First-principles data

We ran PET-OMAD-S (machine-learned potential) on WTa2N3 (space group P-6) and found that its lowest zone-center optical phonon frequency (negative if imaginary) is 151.9 cm-1.
When Hg4SSe2Te (space group P3m1) is calculated with LDA, the lowest zone-center optical phonon frequency (negative if imaginary) is 14.31 cm-1.
We ran LAK on Mg3Pd (space group Pm-3m) and found that its lowest zone-center optical phonon frequency (negative if imaginary) is 116.1 cm-1.
We ran PET-OMAD-S (machine-learned potential) on AlZrC2 (space group P4/mmm) and found that its lowest zone-center optical phonon frequency (negative if imaginary) is 161.0 cm-1.
When Ti2CaSrO6 (space group I-42m) is calculated with PBEsol, the lowest zone-center optical phonon frequency (negative if imaginary) is -87.78 cm-1, the ε∞ (isotropic average) is 6.318, the mean long-wavelength refractive index is 2.514 and the double refraction (ne − no) is 0.015.
When SiGe2P4 (space group P21/m) is calculated with MACE-MPA-0 (machine-learned potential), the lowest zone-center optical phonon frequency (negative if imaginary) is -110.9 cm-1.
We ran PET-OMat-S (machine-learned potential) on a sheet of ZnCdCl4 (+0.5% equibiaxial in-plane strain) and found that its lowest zone-center optical phonon frequency (negative if imaginary) is 52.17 cm-1.
When wurtzite AlN (space group P63mc) is calculated with r2SCAN, the lowest zone-center optical phonon frequency (negative if imaginary) is 249.9 cm-1.